Calculated properties

Formula & Space group & System & Method & Result \\
\hline
Bi7O5F11 & No. 5 & - & HSE06 & electronic dielectric constant 3.78; n 1.94; optical birefringence 0.137; reflectance in the transparent region below the gap 0.103; electronic polarizability αe 39.3 Å³ per formula unit \\
Sc2TiVO6 & No. 146 & evaluated at temperature T = 600 K & r²SCAN+U & lattice thermal conductivity (kL) 5.7 W/(m K); kL (no isotope scattering) 5.7 W/(m K); phonon thermal conductivity κph in grains of size 100 nm 4.3 W/(m K); lattice thermal diffusivity αL 1.6 mm²/s; heat capacity at constant volume (Cv) 3.48 MJ/(m³ K); heat-capacity-weighted anharmonic phonon linewidth as a percentage of frequency 3.5 \\
Li2PdGa & No. 216 & - & r²SCAN & pressure coefficient dω/dp of the highest optical phonon 6.6 cm-1/GPa; mode Grüneisen parameter of the highest-frequency phonon 1.17; minimum Grüneisen coefficient of vibrational modes with wavenumbers of at least 50 cm-1 1.17; K 75 GPa \\
La2CuZnAs2O2 & P-4m2 & at 300 K & r²SCAN & wavenumber below which vibrational modes carry 50% of the heat current 60 cm-1; wavenumber below which vibrational modes carry 90% of the heat current 361 cm-1 \\